Simulation summary

Crystal & Space group & Functional & Result \\
\hline
(C2H8N)2(Br2)Br2 & Pbam & revPBE+D3 & V/N 13.2 Å³ per atom \\
Fe₂OBr₄ & C2/m & r2SCAN+U+rVV10 & formation energy -0.77 eV/atom \\
Cs₂NiSe₆ & C2/m & r2SCAN+rVV10 & theoretical density 4.63 g/cm³; energy relative to competing phases 149 meV per atom; cohesive energy E_c 3.06 eV/atom \\
GdB₂ & C2/m & DFT-r2SCAN & magnetization M 0.00 μB per atom \\